Task: estimate the r2SCAN+rVV10 result for the reaction HfCl4 → HfCl3* + Cl* at a full inhibitor layer of dichlorodimethylsilane (bound by SiMe2Cl2 + H* → SiC2H6Cl* + HCl; 3.3 per nm²), less one molecule per cell, on amorphous HfO2 with 6.7 OH per nm² (1.19 nm² cell) (remark: an unconfirmed saddle; one patch of a glass that a learned potential made).
Answer: reacting Hf-O distance at the transition state 2.12 angstrom, shorter reacting Cl-Hf distance at the transition state 2.54 angstrom and longer forming-or-breaking Cl-Hf distance at the TS 3.31 angstrom

Q: What does transition-state theory on optB88-vdW//r2SCAN+rVV10 give for the reaction Ru(tmm)(CO)3 → Ru(tmm)(CO)2* + CO (Ru(tmm)(CO)3 = tricarbonyl(trimethylenemethane)ruthenium) at a full inhibitor layer of bis(dimethylamino)dimethylsilane (bound by SiMe2(NMe2)2 + H* → SiC4H12N* + C2H7N; 0.7 per nm²) on methylated amorphous SiO2 (a model of SiOCH), with 2.8 Si-CH3 and 1.4 OH per nm² (1.45 nm² cell, gas at 10 Pa) (remark: not checked against measurements; a spectator ligand has slipped on or left its metal; from a constrained structure, not a true saddle; one patch of a glass that a learned potential made; the constraint may raise the top; the slab may have a lower form; the true top may be higher; with estimated vibrations)?
A: The common logarithm of the net per-site reaction rate in s⁻¹ at 150 °C, competition from other reactions ignored is -19.8, the common logarithm of the net per-site reaction rate in s⁻¹ at 250 °C, competition from other reactions ignored is -16.1 and the common logarithm of the net per-site reaction rate in s⁻¹ at 350 °C, competition from other reactions ignored is -13.6.

Task: estimate the transition-state theory on r2SCAN+rVV10 result for tris(tert-butoxy)(hydroxy)silane adsorbed on a full inhibitor layer of (dimethylamino)trimethylsilane (bound by SiMe3(NMe2) → SiC5H14N* + ½ H2; 2.0 per nm²), less one molecule per cell, on W(110) (clean surface) (1.48 nm² surface unit cell) (remark: not checked against measurements; with estimated vibrations).
Answer: Arrhenius Ea for molecular desorption at 250 °C 1.31 eV, log10(ν_des / s⁻¹) for desorption of the intact molecule at 250 °C 19.7, log10[k_des,mol (s⁻¹)] at 150 °C 4.1, log10[k_des,mol (s⁻¹)] at 250 °C 7.1 and log10[k_des,mol (s⁻¹)] at 350 °C 9.1

Q: What does r2SCAN+rVV10 give for bis(ethylcyclopentadienyl)ruthenium adsorbed on Ru(10-10) (clean surface) (0.92 nm² surface unit cell) (remark: crowded by its periodic images; its electronic state is in doubt; r2SCAN+rVV10's magnetism here may be an artefact; the adsorbed molecule has a nearly broken bond)?
A: The difference in cell dipole moment, after minus before adsorption (positive if its positive end points outward) is 0.69 e Å, the ΔΦ_ads is -1.35 eV, the vibrational zero-point term in the adsorption energy is -0.28 eV and the harmonic-limit adsorption entropy at 250 °C, 1 bar is -189 J/(mol K).